Computed values

Co8Ni (I4/mmm, No. 139), neutral cobalt vacancy (next to 11 Co and 1 Ni), 27-atom cell | PBEsol | mean radial shift ⟨Δr⟩ of the defect's first neighbours (negative if inward): -0.005 Å | largest displacement of a host atom: 0.008 Å
LaPtSbO6 (P312, No. 149), neutral platinum vacancy, 54-atom cell | r2SCAN | mean radial shift ⟨Δr⟩ of the defect's first neighbours (negative if inward): 0.281 Å | largest displacement of a host atom: 0.434 Å
Nb5Ir7 (Pmm2, No. 25), neutral niobium vacancy (site 3 of 3), 24-atom cell | r2SCAN | mean radial shift ⟨Δr⟩ of the defect's first neighbours (negative if inward): -0.045 Å | largest displacement of a host atom: 0.373 Å
KLaSiSe4 (P21), neutral K vacancy, 28-atom cell | r2SCAN | mean radial shift ⟨Δr⟩ of the defect's first neighbours (negative if inward): 0.008 Å | largest displacement of a host atom: 0.136 Å
Ca5In (P4/mmm, No. 123), neutral calcium vacancy (site 2 of 3), 24-atom cell | r2SCAN | mean radial shift ⟨Δr⟩ of the defect's first neighbours (negative if inward): -0.408 Å | largest displacement of a host atom: 0.411 Å
Y3Au2Al (P4/mmm), neutral Al vacancy, 24-atom cell | r2SCAN | mean radial shift ⟨Δr⟩ of the defect's first neighbours (negative if inward): -0.039 Å | largest displacement of a host atom: 0.039 Å
HfZr6In (P4/mmm, No. 123), neutral zirconium vacancy (next to 4 In and 8 Zr), 32-atom cell | r2SCAN | mean radial shift ⟨Δr⟩ of the defect's first neighbours (negative if inward): -0.015 Å | largest displacement of a host atom: 0.028 Å
TiGaF5 (C2/c, No. 15), neutral fluorine vacancy (site 3 of 3), 28-atom cell | PBEsol | mean radial shift ⟨Δr⟩ of the defect's first neighbours (negative if inward): 0.316 Å | largest displacement of a host atom: 0.840 Å
CaYPd6 (P4/mmm, No. 123), neutral yttrium-on-palladium antisite (next to 4 Ca and 8 Pd), 32-atom cell | r2SCAN | mean radial shift ⟨Δr⟩ of the defect's first neighbours (negative if inward): 0.063 Å | largest displacement of a host atom: 0.223 Å
Fe3Pt4PdNi4 (Pm, No. 6), neutral nickel-on-iron antisite (next to 5 Ni and 7 Pt), 24-atom cell | r2SCAN | mean radial shift ⟨Δr⟩ of the defect's first neighbours (negative if inward): 0.002 Å | largest displacement of a host atom: 0.022 Å
In4NP2As (Pm, No. 6), neutral arsenic-on-nitrogen antisite, 32-atom cell | r2SCAN | mean radial shift ⟨Δr⟩ of the defect's first neighbours (negative if inward): 0.351 Å | largest displacement of a host atom: 0.396 Å
Fe3Ga (Pm-3n, No. 223), neutral gallium vacancy, 32-atom cell | r2SCAN | mean radial shift ⟨Δr⟩ of the defect's first neighbours (negative if inward): -0.070 Å | largest displacement of a host atom: 0.076 Å
La2RhAu3Zn4 (P-4m2, No. 115), neutral lanthanum-on-gold antisite (4-fold site), 30-atom cell | r2SCAN | mean radial shift ⟨Δr⟩ of the defect's first neighbours (negative if inward): 0.277 Å | largest displacement of a host atom: 0.411 Å
Al4PAsSb2 (R3m), neutral Al vacancy (next to 1 P and 3 Sb), 32-atom cell | r2SCAN | mean radial shift ⟨Δr⟩ of the defect's first neighbours (negative if inward): -0.203 Å | largest displacement of a host atom: 0.296 Å
Hf2CuZn6 (P-3m1, No. 164), neutral zinc-on-hafnium antisite, 27-atom cell | r2SCAN | mean radial shift ⟨Δr⟩ of the defect's first neighbours (negative if inward): 0.007 Å | largest displacement of a host atom: 0.159 Å
In5Ga2As7 (I-4m2, No. 119), neutral arsenic vacancy (site 2 of 4), 28-atom cell | r2SCAN | mean radial shift ⟨Δr⟩ of the defect's first neighbours (negative if inward): -0.140 Å | largest displacement of a host atom: 0.729 Å
SrYAl4 (F-43m), neutral Sr vacancy, 24-atom cell | r2SCAN | mean radial shift ⟨Δr⟩ of the defect's first neighbours (negative if inward): -0.050 Å | largest displacement of a host atom: 0.228 Å
Ba3Hf2VO9 (P-3m1, No. 164), neutral oxygen vacancy (next to 2 Hf), 30-atom cell | r2SCAN | mean radial shift ⟨Δr⟩ of the defect's first neighbours (negative if inward): 0.131 Å | largest displacement of a host atom: 0.145 Å
Nb3S5 (P1, No. 1), neutral niobium vacancy (site 2 of 6), 32-atom cell | r2SCAN | mean radial shift ⟨Δr⟩ of the defect's first neighbours (negative if inward): -0.027 Å | largest displacement of a host atom: 0.140 Å
Fe2Pd (Fd-3m, No. 227), neutral palladium-on-iron antisite, 24-atom cell | r2SCAN | mean radial shift ⟨Δr⟩ of the defect's first neighbours (negative if inward): 0.043 Å | largest displacement of a host atom: 0.048 Å
MnCo3 (P-6m2, No. 187), neutral manganese vacancy, 36-atom cell | PBEsol (remark: doubtful) | mean radial shift ⟨Δr⟩ of the defect's first neighbours (negative if inward): -0.018 Å | largest displacement of a host atom: 0.034 Å
CaCu2AlS4 (I-42m, No. 121), neutral sulfur-on-aluminum antisite, 32-atom cell | r2SCAN | mean radial shift ⟨Δr⟩ of the defect's first neighbours (negative if inward): 0.110 Å | largest displacement of a host atom: 0.825 Å
Y2Ru3PtSi4 (P-4m2, No. 115), neutral ruthenium vacancy (site 1 of 3), 30-atom cell | r2SCAN | mean radial shift ⟨Δr⟩ of the defect's first neighbours (negative if inward): -0.057 Å | largest displacement of a host atom: 0.058 Å
Ba3In5 (P6_3/mmc, No. 194), neutral indium vacancy (10-fold site), 32-atom cell | r2SCAN | mean radial shift ⟨Δr⟩ of the defect's first neighbours (negative if inward): 0.005 Å | largest displacement of a host atom: 0.218 Å
BaSn2O3 (C2, No. 5), neutral barium vacancy (4-fold site), 36-atom cell | PBEsol | mean radial shift ⟨Δr⟩ of the defect's first neighbours (negative if inward): 0.080 Å | largest displacement of a host atom: 0.766 Å
InAl3P2As2 (P-4m2, No. 115), neutral arsenic-on-aluminum antisite (next to 2 As and 2 P), 32-atom cell | r2SCAN | mean radial shift ⟨Δr⟩ of the defect's first neighbours (negative if inward): 0.133 Å | largest displacement of a host atom: 0.140 Å
Pt4SSe4Te3 (Cm, No. 8), neutral sulfur-on-platinum antisite (next to 5 Se and 1 Te), 24-atom cell | r2SCAN+rVV10 | mean radial shift ⟨Δr⟩ of the defect's first neighbours (negative if inward): 0.116 Å | largest displacement of a host atom: 0.133 Å
CoNi3CuAl5 (P4mm), neutral Ni-on-Cu antisite, 40-atom cell | r2SCAN (remark: doubtful: the result may have an error that comes from the set-up or the analysis) | mean radial shift ⟨Δr⟩ of the defect's first neighbours (negative if inward): -0.021 Å
SrIrIn2Ga2 (Pmma, No. 51), neutral iridium vacancy, 24-atom cell | r2SCAN | mean radial shift ⟨Δr⟩ of the defect's first neighbours (negative if inward): -0.081 Å | largest displacement of a host atom: 0.272 Å
Mg6Ag2Ga (P-3m1, No. 164), neutral silver-on-magnesium antisite (next to 4 Ag, 3 Ga and 7 Mg), 36-atom cell | r2SCAN | mean radial shift ⟨Δr⟩ of the defect's first neighbours (negative if inward): -0.014 Å | largest displacement of a host atom: 0.258 Å
ScHf2Ga9 (P4/mmm), neutral Ga-on-Sc antisite, 48-atom cell | r2SCAN | mean radial shift ⟨Δr⟩ of the defect's first neighbours (negative if inward): -0.038 Å | largest displacement of a host atom: 0.040 Å
Ni6Sb (P4/mmm, No. 123), neutral nickel-on-antimony antisite, 28-atom cell | r2SCAN | mean radial shift ⟨Δr⟩ of the defect's first neighbours (negative if inward): -0.045 Å | largest displacement of a host atom: 0.045 Å